Simulation summary

baddeleyite-type HfO2, Al_Hf-Cu_i complex, charge +3, spin 1/2, about C1 symmetry, nucleus: O with 1 Cu at 1.80 Å, 1 Al at 2.18 Å and 2 Hf at 2.23 to 2.36 Å, 2.61 Å from the atom with the most spin by HSE => isotropic part of the ¹⁷O hyperfine tensor -4.11 MHz, ¹⁷O dipolar hyperfine coupling T (A∥ = a_iso + 2T) -4.96 MHz, ¹⁷O quadrupole coupling constant -6.92 MHz, quadrupole asymmetry parameter 0.37, local spin population from Voronoi analysis 0.027 electrons, spin-up minus spin-down s occupation in the atom's PAW sphere 0.001 electrons